Computed values

Formula & Space group & System & Functional & Remark & Result \\
\hline
h-BN & P63/mmc & Pt on B's site & G₀W₀@r²SCAN + r²SCAN+rVV10 relaxation energies & spin-orbit coupling matters here, and is left out; less sure for a partly filled d or f shell; an unsure finite-size correction; the host's gap may be too narrow; not converged with the cell's size; not checked against measurements & transition level above valence band (-2/-3) 5.50 eV \\
polar orthorhombic ZrO$_{2}$ & - & lead at the zirconium position (PbZr) & DD-RSH-CAM & spin-orbit coupling matters here, and is left out & transition level above valence band (0/-2) 3.59 eV; transition level below conduction band (0/-2) 2.88 eV \\
sapphire (Al$_{2}$O$_{3}$) & - & interstitial molybdenum ($\mathrm{Mo_{i}}$) & r²SCAN with HSE06 band edges & a lower state may be missing; less sure for a partly filled d or f shell; a charge may not be stable; the host's gap may be too narrow & transition level above valence band (0/-4) 7.88 eV; transition level below conduction band (0/-4) 0.23 eV \\
zinc-blende SiGe & - & tantalum at the silicon position (TaSi), atomically ordered alloy, global-minimum geometry for each charge state q & DD-r²SCAN & one charge would lose its carrier to a band; not checked against measurements & transition level above valence band (+1/0) -0.13 eV; pressure coefficient of the transition level's height above the valence band (+1/0) 81 meV/GPa; pressure coefficient of the transition level's depth below the conduction band (+1/0) -98 meV/GPa \\
ZrHfO$_{4}$ & Pc & manganese at the hafnium position (MnHf), atomically ordered alloy, global-minimum geometry for each charge state q & HSE & not checked against measurements & transition level above valence band (0/-1) 1.80 eV; pressure coefficient of the transition level's height above the valence band (0/-1) 8 meV/GPa; pressure coefficient of the transition level's depth below the conduction band (0/-1) 3 meV/GPa \\
Se-substitutional Ni in freestanding ML 1T-PtSe$_{2}$ & - & - & rev-vdW-DF2 & such values missed their lab check & transition level above valence band (+1/0) -0.26 eV; transition level below conduction band (+1/0) 1.57 eV; transition level relative to the vacuum level (+1/0) -6.13 eV; transition level above valence band (0/-1) 1.60 eV; transition level below conduction band (0/-1) -0.30 eV; transition level relative to the vacuum level (0/-1) -4.26 eV \\
C & Fd$\bar{3}$m & substitutional osmium impurity (OsC), most stable geometry for each charge state & HSE & - & transition level above valence band (+1/0) 0.41 eV; pressure coefficient of the transition level's height above the valence band (+1/0) 0 meV/GPa; pressure coefficient of the transition level's depth below the conduction band (+1/0) 6 meV/GPa \\
Zn on Ga's site in free-standing monolayer GaTe & - & - & dielectric-dependent range-separated hybrid r²SCAN & such values missed their lab check & transition level above valence band (+1/0) 0.35 eV; transition level below conduction band (+1/0) 2.48 eV; transition level relative to the vacuum level (+1/0) -5.73 eV; transition level above valence band (0/-1) 1.16 eV; transition level below conduction band (0/-1) 1.68 eV; transition level relative to the vacuum level (0/-1) -4.93 eV \\
wurtzite ZnO & P63mc & Sb on Zn's site & DD-RSH-CAM & a charge may not be stable; the host's gap may be too wide & transition level above valence band (+3/+2) 2.33 eV; transition level below conduction band (+3/+2) 1.61 eV; transition level above valence band (+2/+1) 2.55 eV; transition level below conduction band (+2/+1) 1.39 eV \\
AlN & - & interstitial silicon ($\mathrm{Si_{i}}$) & r²SCAN with HSE06 band edges & a lower state may be missing; the guest may have taken a host atom's site; an unsure finite-size correction; the host's gap may be too narrow & transition level above valence band (+4/+2) 2.29 eV; transition level below conduction band (+4/+2) 3.31 eV \\
GaSb & - & chlorine at the antimony position (ClSb) & HSE & an unsure finite-size correction; spin-orbit coupling matters here, and is left out; a charge may not be stable & transition level above valence band (0/-1) 0.74 eV; transition level below conduction band (0/-1) 0.14 eV; transition level above valence band (-1/-2) 0.87 eV; transition level below conduction band (-1/-2) 0.01 eV \\
tungstenite (WS$_{2}$) & P6$_{3}$/mmc & interstitial ruthenium ($\mathrm{Ru_{i}}$) & DD-RSH-CAM & a lower state may be missing; less sure for a partly filled d or f shell; a charge may not be stable; this method missed its lab check & transition level above valence band (+2/+1) 0.20 eV; transition level below conduction band (+2/+1) 1.42 eV; transition level above valence band (-1/-2) 1.39 eV; transition level below conduction band (-1/-2) 0.23 eV \\
ferroelectric LiNbO3 & R3c & Zr on Nb's site & HSE & less sure for a partly filled d or f shell; the host's gap is unsure & transition level above valence band (+3/-1) 1.25 eV; transition level below conduction band (+3/-1) 3.98 eV \\
baddeleyite-type HfO$_{2}$ & - & vacancy–zirconium complex (VO–ZrHf), O site surrounded by 3 Hf atoms averaging 2.08 Å away, m$_{tot}$(q = +2) = 0 μB, m$_{tot}$(q = +1) = 1 μB & DD-r²SCAN & - & transition level above valence band (+2/+1) 3.99 eV; transition level below conduction band (+2/+1) 2.59 eV \\
Cr atom at an interstitial site inside a suspended 2H-WSe$_{2}$ monolayer & - & - & HSE & the same atoms are lower as another defect; such values missed their lab check & transition level above valence band (+2/+1) -0.18 eV; transition level below conduction band (+2/+1) 2.26 eV; transition level relative to the vacuum level (+2/+1) -5.66 eV; transition level above valence band (+1/0) 0.75 eV; transition level below conduction band (+1/0) 1.33 eV; transition level relative to the vacuum level (+1/0) -4.72 eV \\
an adatom of S on free-standing monolayer 1T-HfS2 & - & - & r²SCAN+rVV10+SOC & one charge is never the lowest in HSE06 (negative U); such values missed their lab check & transition level above valence band (0/-1) 2.20 eV; transition level below conduction band (0/-1) -0.64 eV; transition level relative to the vacuum level (0/-1) -4.44 eV; transition level above valence band (-1/-2) 1.20 eV; transition level below conduction band (-1/-2) 0.37 eV; transition level relative to the vacuum level (-1/-2) -5.44 eV \\